Compound; Space group; Functional; Result
cubic Bi6O19Sr4; I23; hybrid DFT (HSE06); "calculated E_g^dir 1.53 eV; calculated band gap including spin-orbit coupling 1.57 eV; calculated min. direct gap (incl. SOC) 1.57 eV"
monoclinic Br4GaLi; P21/c; hybrid DFT (HSE06); "calculated E_g^dir 4.72 eV; calculated band gap including spin-orbit coupling 4.55 eV; calculated min. direct gap (incl. SOC) 4.55 eV"
hexagonal K6MnSe4; P63mc; r²SCAN+rVV10; calculated E_g^dir 1.87 eV
hexagonal Ca7H12I2; P-6; hybrid DFT (HSE06); "calculated E_g^dir 4.57 eV; calculated band gap including spin-orbit coupling 4.13 eV; calculated min. direct gap (incl. SOC) 4.52 eV"